DFT results

According to DFT (PBE), CsLiCrO4 (cesium lithium chromate) (F-43m, #216) (+3% biaxial strain in the (111) plane, other dimensions held) has an E(ε) − E(0) of 8.192 meV per atom and an avg. in-plane stress (+ = tension) of 2.022 GPa.
According to HSE06 hybrid DFT, AlTaO4 (aluminum tantalate) (Pbcn, #60) (-1.6% biaxial strain in the (010) plane) has a theoretical energy gap of 4.99 eV.
According to MACE-MPA-0 (machine-learned potential), Pb3Sn2S4Se (Cm, #8) has a cell volume per atom of 26.9 A^3/atom.
According to r2SCAN meta-GGA, a 2D sheet of InSe (indium monoselenide) has an in-plane ⟨Y_2D⟩ of 25.96 N/m.